The point defect V_Zn× in ordered Cd₀.₅Zn₀.₅Se [#115] (biaxial ε∥ = +3% on (001), 32 atoms/cell) was studied in PBEsol (remark: doubtful: the moment doesn't fit the electron count, so bands are partly filled on this k-mesh), where its net spin magnetic moment per cell equals 0.883 μ_B and its largest on-site spin moment equals 0.075 μ_B.
A substitutional vanadium impurity at the Mo site (next to 3 S and 3 Se) in Mo₂SSe₂Te [#156] (dopant: V, 25%) was studied in rev-vdW-DF2+U, where its net spin magnetic moment per cell equals 1.08 μ_B and its largest on-site spin moment equals 1.432 μ_B.
Within HSE06, the point defect Bi_Se (next to 3 Cd and 1 Zn) in CdZnSSe [#156] (1 of 8 replaced) (remark: doubtful) is found to have a net spin magnetic moment per cell of 0.006 μ_B and a largest on-site spin moment of 0.001 μ_B.
The point defect Fᵢ× in ZrVF₆ [#139] (32-atom host supercell) was studied in r2SCAN (remark: doubtful), where its net spin magnetic moment per cell equals 0.444 μ_B and its largest on-site spin moment equals 2.146 μ_B.
The point defect Co_In× in shandite Co₃InSnS₂ (28-atom host supercell) was studied in PBE, where its net spin magnetic moment per cell equals 3.988 μ_B and its largest on-site spin moment equals 2.278 μ_B.
The point defect Hf_Ta in tantala [#59] (dopant: Hf, 25%) was studied in PBE (remark: doubtful: the moment doesn't fit the electron count, so bands are partly filled on this k-mesh), where its net spin magnetic moment per cell equals 0.529 μ_B and its largest on-site spin moment equals 0.126 μ_B.
Within PBEsol, the point defect V_Zn× in B4 zinc oxide (36-atom host supercell) (remark: doubtful: the moment doesn't fit the electron count, so bands are partly filled on this k-mesh) is found to have a net spin magnetic moment per cell of 1.496 μ_B and a largest on-site spin moment of 0.172 μ_B.
Within r²SCAN+D4, the point defect V_Cd× (next to 4 S) in ordered CdS₀.₇₅Se₀.₂₅ [#25] (32-atom host supercell) (remark: doubtful: the moment doesn't fit the electron count, so bands are partly filled on this k-mesh) is found to have a net spin magnetic moment per cell of 0.889 μ_B and a largest on-site spin moment of 0.144 μ_B.